DFT results

At the BEEF-vdW, on RPBE's structures level, the (001) surface of ordered Mo4Ga1.25Al1.75B4 (space group Cmm2) (slab: large) shows an adsorption energy ΔE_H calculated with the BEEF-vdW functional of -0.25 eV.
According to BEEF-vdW, on RPBE's structures, the (101) surface of cobalt nickel silicide CoNiSi4 (space group P4/mmm) (slab: large) has an adsorption energy ΔE_H calculated with the BEEF-vdW functional of -0.08 eV, an adsorption energy ΔE_N calculated with the BEEF-vdW functional of 1.26 eV and a difference in adsorption energies ΔE_ads(H) − ΔE_ads(N) at the BEEF-vdW level of -1.34 eV.
According to BEEF-vdW, on RPBE's structures, the (001) surface of Ti3Cd2Al (space group P4mm) (slab: large) has an adsorption energy ΔE_H calculated with the BEEF-vdW functional of -0.34 eV, an adsorption energy ΔE_N calculated with the BEEF-vdW functional of -0.75 eV and a difference in adsorption energies ΔE_ads(H) − ΔE_ads(N) at the BEEF-vdW level of 0.41 eV.
According to BEEF-vdW, on RPBE's structures, the (10-12) surface of Cu3Zn2Al (space group P-3m1) (slab: large) has an adsorption energy ΔE_H calculated with the BEEF-vdW functional of 0.15 eV, an adsorption energy ΔE_ads of CO calculated with the BEEF-vdW functional of -0.46 eV and a BEEF-vdW adsorption energy of H relative to that of CO of 0.60 eV.
At the BEEF-vdW, on RPBE's structures level, the (102) surface of famatinite-type Cu3AsSe4 shows an adsorption energy ΔE_H calculated with the BEEF-vdW functional of -0.19 eV, an adsorption energy ΔE_ads of CO calculated with the BEEF-vdW functional of -0.55 eV and a BEEF-vdW adsorption energy of H relative to that of CO of 0.36 eV.
According to BEEF-vdW, on RPBE's structures, the (11-22) surface of Zr5Sb3N (space group P6_3/mcm) (slab: large) has an adsorption energy ΔE_H calculated with the BEEF-vdW functional of -0.89 eV.
According to BEEF-vdW, on RPBE's structures, the (11-1) surface of yttrium hafnium sulfide YHf5S8 (space group Cm) (slab: large) has an adsorption energy ΔE_H calculated with the BEEF-vdW functional of -0.14 eV.
At the BEEF-vdW, on RPBE's structures level, the (100) surface of nickel indium nitride Ni3InN (space group Pm-3m) (slab: large) shows an adsorption energy ΔE_H calculated with the BEEF-vdW functional of -0.20 eV.
According to BEEF-vdW, on RPBE's structures, the (100) surface of Pt6Al3Ge2Si (space group P21) has an adsorption energy ΔE_H calculated with the BEEF-vdW functional of -0.04 eV, an adsorption energy ΔE_ads of CO calculated with the BEEF-vdW functional of -0.95 eV and a BEEF-vdW adsorption energy of H relative to that of CO of 0.91 eV.
At the BEEF-vdW, on RPBE's structures level, the (11-20) surface of rhombohedral NiS (slab: large) shows an adsorption energy ΔE_H calculated with the BEEF-vdW functional of -0.17 eV, an adsorption energy ΔE_S calculated with the BEEF-vdW functional of -0.09 eV and a difference in adsorption energies ΔE_ads(H) − ΔE_ads(S) at the BEEF-vdW level of -0.08 eV.
At the BEEF-vdW, on RPBE's structures level, the (10-10) surface of lithium zirconium tin nitride Li2Zr3Sn3N (space group P6_3/mcm) (slab: large) shows an adsorption energy ΔE_H calculated with the BEEF-vdW functional of -0.13 eV.
According to BEEF-vdW, on RPBE's structures, the (001) surface of nickel platinum boride Ni7Pt2B8 (space group C2/m) (slab: large) has an adsorption energy ΔE_H calculated with the BEEF-vdW functional of -0.20 eV, an adsorption energy ΔE_S calculated with the BEEF-vdW functional of -1.14 eV and a difference in adsorption energies ΔE_ads(H) − ΔE_ads(S) at the BEEF-vdW level of 0.94 eV.
According to BEEF-vdW, on RPBE's structures, the (0001) surface of magnesium titanium nitride Mg2Ti4N3 (space group R-3m) (slab: large) has an adsorption energy ΔE_H calculated with the BEEF-vdW functional of -0.35 eV.
At the BEEF-vdW, on RPBE's structures level, the (110) surface of Co2MnGe (space group Fm-3m) (slab: large) shows an adsorption energy ΔE_H calculated with the BEEF-vdW functional of -0.68 eV, an adsorption energy ΔE_N calculated with the BEEF-vdW functional of -0.72 eV and a difference in adsorption energies ΔE_ads(H) − ΔE_ads(N) at the BEEF-vdW level of 0.04 eV.
According to BEEF-vdW, on RPBE's structures, the (112) surface of TiAl2Ge (space group I4/mmm) (slab: large) has an adsorption energy ΔE_H calculated with the BEEF-vdW functional of -0.09 eV, an adsorption energy ΔE_N calculated with the BEEF-vdW functional of -0.79 eV and a difference in adsorption energies ΔE_ads(H) − ΔE_ads(N) at the BEEF-vdW level of 0.70 eV.
At the BEEF-vdW, on RPBE's structures level, the (100) surface of intermetallic IrBi2 (space group Pa-3) (slab: large) shows an adsorption energy ΔE_H calculated with the BEEF-vdW functional of -0.04 eV, an adsorption energy ΔE_S calculated with the BEEF-vdW functional of -0.15 eV and a difference in adsorption energies ΔE_ads(H) − ΔE_ads(S) at the BEEF-vdW level of 0.11 eV.
At the BEEF-vdW, on RPBE's structures level, the (112) surface of niobium silicide NbSi (space group I4_1/amd) (slab: large) shows an adsorption energy ΔE_H calculated with the BEEF-vdW functional of 0.06 eV.
At the BEEF-vdW, on RPBE's structures level, the (001) surface of Ni5GaAs (space group P4/mmm) (slab: large) shows an adsorption energy ΔE_H calculated with the BEEF-vdW functional of -0.61 eV, an adsorption energy ΔE_O calculated with the BEEF-vdW functional of -0.25 eV and a difference in adsorption energies ΔE_ads(H) − ΔE_ads(O) at the BEEF-vdW level of -0.36 eV.
According to BEEF-vdW, on RPBE's structures, the (0001) surface of magnesium hafnium carbide Mg4Hf2C (space group P-3m1) (slab: large) has an adsorption energy ΔE_H calculated with the BEEF-vdW functional of -0.13 eV, an adsorption energy ΔE_N calculated with the BEEF-vdW functional of -0.60 eV and a difference in adsorption energies ΔE_ads(H) − ΔE_ads(N) at the BEEF-vdW level of 0.48 eV.
According to BEEF-vdW, on RPBE's structures, the (10-10) surface of tantalum sulfide Ta3S4 (space group P6_3/m) (slab: large) has an adsorption energy ΔE_H calculated with the BEEF-vdW functional of -1.06 eV.
At the BEEF-vdW, on RPBE's structures level, the (100) surface of iridium germanide Ir2Ge5 (space group C2/c) shows an adsorption energy ΔE_H calculated with the BEEF-vdW functional of 0.02 eV, an adsorption energy ΔE_ads of CO calculated with the BEEF-vdW functional of -0.94 eV and a BEEF-vdW adsorption energy of H relative to that of CO of 0.97 eV.
According to BEEF-vdW, on RPBE's structures, the (001) surface of ordered Ta0.5Nb0.5Si2 (space group Amm2) has an adsorption energy ΔE_H calculated with the BEEF-vdW functional of -0.51 eV.
According to BEEF-vdW, on RPBE's structures, the (110) surface of ruthenium germanide RuGe (space group Pm-3m) (slab: large) has an adsorption energy ΔE_H calculated with the BEEF-vdW functional of -0.11 eV.
At the BEEF-vdW, on RPBE's structures level, the (10-1) surface of palladium platinum boride Pd3PtB2 (space group Pm) (slab: large) shows an adsorption energy ΔE_H calculated with the BEEF-vdW functional of -0.01 eV, an adsorption energy ΔE_S calculated with the BEEF-vdW functional of -0.89 eV and a difference in adsorption energies ΔE_ads(H) − ΔE_ads(S) at the BEEF-vdW level of 0.88 eV.